First-principles data

At the r2SCAN with spin–orbit coupling level, holes in SrY2S4 (Pnma) shows a thermopower S with 1e+18 carriers/cm³ at 300 K of 518 μV/K, a thermopower S with 1e+19 carriers/cm³ at 300 K of 321 μV/K, a thermopower S with 1e+20 carriers/cm³ at 300 K of 139 μV/K and a thermopower S with 1e+21 carriers/cm³ at 300 K of 46 μV/K.

At the HSE06 with spin–orbit coupling level, electrons in the conduction band of AgHfF5 (Immm) shows a thermopower S with 1e+18 carriers/cm³ at 300 K of -435 μV/K, a thermopower S with 1e+19 carriers/cm³ at 300 K of -242 μV/K and a thermopower S with 1e+20 carriers/cm³ at 300 K of -85 μV/K.

According to r2SCAN with spin–orbit coupling, holes in CaMg3O4 (Pmmm) has a thermopower S with 1e+18 carriers/cm³ at 300 K of 635 μV/K, a thermopower S with 1e+19 carriers/cm³ at 300 K of 438 μV/K, a thermopower S with 1e+20 carriers/cm³ at 300 K of 248 μV/K and a thermopower S with 1e+21 carriers/cm³ at 300 K of 98 μV/K.

According to r2SCAN with spin–orbit coupling, electrons in C5H7O2Tl (Iba2) has a thermopower S with 1e+18 carriers/cm³ at 300 K of -586 μV/K, a thermopower S with 1e+19 carriers/cm³ at 300 K of -388 μV/K, a thermopower S with 1e+20 carriers/cm³ at 300 K of -192 μV/K and a thermopower S with 1e+21 carriers/cm³ at 300 K of -65 μV/K.

At the HSE06 level, electrons in the conduction band of xenotime-type HoAsO4 shows a thermopower S with 1e+18 carriers/cm³ at 300 K of -388 μV/K, a thermopower S with 1e+19 carriers/cm³ at 300 K of -199 μV/K and a thermopower S with 1e+20 carriers/cm³ at 300 K of -62 μV/K.

According to HSE06 with spin–orbit coupling, holes in In5As3Se3 (Pmm2) has a thermopower S with 1e+18 carriers/cm³ at 300 K of 527 μV/K, a thermopower S with 1e+19 carriers/cm³ at 300 K of 331 μV/K, a thermopower S with 1e+20 carriers/cm³ at 300 K of 146 μV/K and a thermopower S with 1e+21 carriers/cm³ at 300 K of 40 μV/K.

According to HSE06 with spin–orbit coupling, holes in Mg2HgS3 (Fdd2) has a thermopower S with 1e+18 carriers/cm³ at 300 K of 611 μV/K, a thermopower S with 1e+19 carriers/cm³ at 300 K of 414 μV/K, a thermopower S with 1e+20 carriers/cm³ at 300 K of 225 μV/K and a thermopower S with 1e+21 carriers/cm³ at 300 K of 77 μV/K.

At the HSE06 with spin–orbit coupling level, holes in V2O5 (Cmcm) shows a thermopower S with 1e+18 carriers/cm³ at 300 K of 797 μV/K, a thermopower S with 1e+19 carriers/cm³ at 300 K of 598 μV/K, a thermopower S with 1e+20 carriers/cm³ at 300 K of 400 μV/K and a thermopower S with 1e+21 carriers/cm³ at 300 K of 207 μV/K.

At the HSE06 level, electrons in the conduction band of Rb2NaHoF6 (I4/m) shows a thermopower S with 1e+18 carriers/cm³ at 300 K of -405 μV/K, a thermopower S with 1e+19 carriers/cm³ at 300 K of -214 μV/K and a thermopower S with 1e+20 carriers/cm³ at 300 K of -68 μV/K.

According to HSE06 with spin–orbit coupling, electrons in the conduction band of δ-WC has a thermopower S with 1e+18 carriers/cm³ at 300 K of 2 μV/K, a thermopower S with 1e+19 carriers/cm³ at 300 K of 2 μV/K, a thermopower S with 1e+20 carriers/cm³ at 300 K of 1 μV/K and a thermopower S with 1e+21 carriers/cm³ at 300 K of -1 μV/K.

According to r2SCAN with spin–orbit coupling, holes in HfNI (R-3m) (remark: The undoped crystal's own electrons and holes change the coefficient by 10 μV/K or more up to 10¹⁸ per cm³ at 900 K, and the second set's often at heavier doping and lower temperature too. Those values hang on the gap, and on giving electrons and holes the same relaxation time. r2SCAN usually makes a gap too narrow. HSE06 gives these bands a gap of 1.32 eV) has a thermopower S with 1e+18 carriers/cm³ at 300 K of 441 μV/K, a thermopower S with 1e+19 carriers/cm³ at 300 K of 248 μV/K, a thermopower S with 1e+20 carriers/cm³ at 300 K of 89 μV/K and a thermopower S with 1e+21 carriers/cm³ at 300 K of 20 μV/K.

According to HSE06 with spin–orbit coupling, electrons in Ca2NH (Fd-3m) has a thermopower S with 1e+18 carriers/cm³ at 300 K of -528 μV/K, a thermopower S with 1e+19 carriers/cm³ at 300 K of -332 μV/K, a thermopower S with 1e+20 carriers/cm³ at 300 K of -150 μV/K and a thermopower S with 1e+21 carriers/cm³ at 300 K of -48 μV/K.

At the HSE06 with spin–orbit coupling level, electrons in the conduction band of MgCd2O3 (Cmc2_1) shows a thermopower S with 1e+18 carriers/cm³ at 300 K of -328 μV/K, a thermopower S with 1e+19 carriers/cm³ at 300 K of -147 μV/K and a thermopower S with 1e+20 carriers/cm³ at 300 K of -40 μV/K.

According to r2SCAN with spin–orbit coupling, holes in Sr2SnSeS3 (Ama2) has a thermopower S with 1e+18 carriers/cm³ at 300 K of 586 μV/K, a thermopower S with 1e+19 carriers/cm³ at 300 K of 389 μV/K, a thermopower S with 1e+20 carriers/cm³ at 300 K of 200 μV/K and a thermopower S with 1e+21 carriers/cm³ at 300 K of 59 μV/K.

At the r2SCAN with spin–orbit coupling level, holes in YSc3(BO3)4 (P-1) shows a thermopower S with 1e+18 carriers/cm³ at 300 K of 718 μV/K, a thermopower S with 1e+19 carriers/cm³ at 300 K of 521 μV/K, a thermopower S with 1e+20 carriers/cm³ at 300 K of 328 μV/K and a thermopower S with 1e+21 carriers/cm³ at 300 K of 156 μV/K.

At the HSE06 with spin–orbit coupling level, electrons in the conduction band of α-Ge3N4 shows a thermopower S with 1e+18 carriers/cm³ at 300 K of -326 μV/K, a thermopower S with 1e+19 carriers/cm³ at 300 K of -146 μV/K and a thermopower S with 1e+20 carriers/cm³ at 300 K of -40 μV/K.

At the r2SCAN with spin–orbit coupling level, holes in BiScV2O8 (P-3m1) shows a thermopower S with 1e+18 carriers/cm³ at 300 K of 660 μV/K, a thermopower S with 1e+19 carriers/cm³ at 300 K of 462 μV/K, a thermopower S with 1e+20 carriers/cm³ at 300 K of 269 μV/K and a thermopower S with 1e+21 carriers/cm³ at 300 K of 102 μV/K.

According to r2SCAN with spin–orbit coupling, holes in cubic double perovskite Sr2ZnMoO6 has a thermopower S with 1e+18 carriers/cm³ at 300 K of 732 μV/K, a thermopower S with 1e+19 carriers/cm³ at 300 K of 534 μV/K, a thermopower S with 1e+20 carriers/cm³ at 300 K of 336 μV/K and a thermopower S with 1e+21 carriers/cm³ at 300 K of 142 μV/K.

At the HSE06 with spin–orbit coupling level, holes in Pb(SeO3)2 (P21/c) shows a thermopower S with 1e+18 carriers/cm³ at 300 K of 610 μV/K, a thermopower S with 1e+19 carriers/cm³ at 300 K of 413 μV/K, a thermopower S with 1e+20 carriers/cm³ at 300 K of 220 μV/K and a thermopower S with 1e+21 carriers/cm³ at 300 K of 65 μV/K.

According to HSE06 with spin–orbit coupling, electrons in Li2Ta4O11 (R-3c) has a thermopower S with 1e+18 carriers/cm³ at 300 K of -643 μV/K, a thermopower S with 1e+19 carriers/cm³ at 300 K of -445 μV/K, a thermopower S with 1e+20 carriers/cm³ at 300 K of -251 μV/K and a thermopower S with 1e+21 carriers/cm³ at 300 K of -77 μV/K.

According to r2SCAN with spin–orbit coupling, electrons in the conduction band of LaBiO4 (I4_1/a) has a thermopower S with 1e+18 carriers/cm³ at 300 K of -403 μV/K, a thermopower S with 1e+19 carriers/cm³ at 300 K of -213 μV/K, a thermopower S with 1e+20 carriers/cm³ at 300 K of -71 μV/K and a thermopower S with 1e+21 carriers/cm³ at 300 K of -18 μV/K.

At the HSE06 with spin–orbit coupling level, holes in Ca2Mg5Si8O22F2 (C2/m) shows a thermopower S with 1e+18 carriers/cm³ at 300 K of 690 μV/K, a thermopower S with 1e+19 carriers/cm³ at 300 K of 492 μV/K, a thermopower S with 1e+20 carriers/cm³ at 300 K of 293 μV/K and a thermopower S with 1e+21 carriers/cm³ at 300 K of 94 μV/K.

According to HSE06 with spin–orbit coupling, holes in rock-salt ScP (Fm-3m) has a thermopower S with 1e+18 carriers/cm³ at 300 K of -5 μV/K, a thermopower S with 1e+19 carriers/cm³ at 300 K of -5 μV/K, a thermopower S with 1e+20 carriers/cm³ at 300 K of -4 μV/K and a thermopower S with 1e+21 carriers/cm³ at 300 K of 2 μV/K.

According to r2SCAN with spin–orbit coupling, holes in TiGe2O6 (C2/c) has a thermopower S with 1e+18 carriers/cm³ at 300 K of 685 μV/K, a thermopower S with 1e+19 carriers/cm³ at 300 K of 487 μV/K, a thermopower S with 1e+20 carriers/cm³ at 300 K of 293 μV/K and a thermopower S with 1e+21 carriers/cm³ at 300 K of 122 μV/K.

At the r2SCAN with spin–orbit coupling level, holes in SbSiTe3 (R-3) (remark: The undoped crystal's own electrons and holes change the coefficient by 10 μV/K or more up to 10¹⁸ per cm³ at 600 K and up to 10¹⁹ at 900 K, and the second set's often at heavier doping and lower temperature too. Those values hang on the gap, and on giving electrons and holes the same relaxation time. r2SCAN usually makes a gap too narrow. HSE06 gives these bands a gap of 0.66 eV) shows a thermopower S with 1e+18 carriers/cm³ at 300 K of 463 μV/K, a thermopower S with 1e+19 carriers/cm³ at 300 K of 274 μV/K, a thermopower S with 1e+20 carriers/cm³ at 300 K of 118 μV/K and a thermopower S with 1e+21 carriers/cm³ at 300 K of 33 μV/K.

According to r2SCAN with spin–orbit coupling, holes in CdBeTe2 (Cm) has a thermopower S with 1e+18 carriers/cm³ at 300 K of 380 μV/K, a thermopower S with 1e+19 carriers/cm³ at 300 K of 198 μV/K, a thermopower S with 1e+20 carriers/cm³ at 300 K of 77 μV/K and a thermopower S with 1e+21 carriers/cm³ at 300 K of 35 μV/K.

According to HSE06 with spin–orbit coupling, holes in Sr3(BO3)P (P6_3/mmc) has a thermopower S with 1e+18 carriers/cm³ at 300 K of 691 μV/K, a thermopower S with 1e+19 carriers/cm³ at 300 K of 492 μV/K, a thermopower S with 1e+20 carriers/cm³ at 300 K of 293 μV/K and a thermopower S with 1e+21 carriers/cm³ at 300 K of 94 μV/K.

At the r2SCAN with spin–orbit coupling level, holes in 2H-CuScO2 shows a thermopower S with 1e+18 carriers/cm³ at 300 K of 834 μV/K, a thermopower S with 1e+19 carriers/cm³ at 300 K of 636 μV/K, a thermopower S with 1e+20 carriers/cm³ at 300 K of 437 μV/K and a thermopower S with 1e+21 carriers/cm³ at 300 K of 237 μV/K.

According to r2SCAN with spin–orbit coupling, electrons in the conduction band of YIn(PO4)2 (I-4m2) has a thermopower S with 1e+18 carriers/cm³ at 300 K of -414 μV/K, a thermopower S with 1e+19 carriers/cm³ at 300 K of -222 μV/K and a thermopower S with 1e+20 carriers/cm³ at 300 K of -75 μV/K.

According to HSE06 with spin–orbit coupling, holes in NaLaMgTeO6 (P21/m) has a thermopower S with 1e+18 carriers/cm³ at 300 K of 703 μV/K, a thermopower S with 1e+19 carriers/cm³ at 300 K of 505 μV/K, a thermopower S with 1e+20 carriers/cm³ at 300 K of 310 μV/K and a thermopower S with 1e+21 carriers/cm³ at 300 K of 138 μV/K.

At the HSE06 with spin–orbit coupling level, electrons in the conduction band of ordered Mg0.5Zn0.5Te (Pmn2_1) shows a thermopower S with 1e+18 carriers/cm³ at 300 K of -251 μV/K, a thermopower S with 1e+19 carriers/cm³ at 300 K of -127 μV/K and a thermopower S with 1e+20 carriers/cm³ at 300 K of -62 μV/K.

At the r2SCAN with spin–orbit coupling level, electrons in GaGeAsS (P3m1) (remark: The undoped crystal's own electrons and holes change the coefficient by 10 μV/K or more up to 10¹⁸ per cm³ at 900 K, and the second set's often at heavier doping and lower temperature too. Those values hang on the gap, and on giving electrons and holes the same relaxation time. r2SCAN usually makes a gap too narrow. HSE06 gives these bands a gap of 1.50 eV) shows a thermopower S with 1e+18 carriers/cm³ at 300 K of -502 μV/K, a thermopower S with 1e+19 carriers/cm³ at 300 K of -308 μV/K, a thermopower S with 1e+20 carriers/cm³ at 300 K of -146 μV/K and a thermopower S with 1e+21 carriers/cm³ at 300 K of -52 μV/K.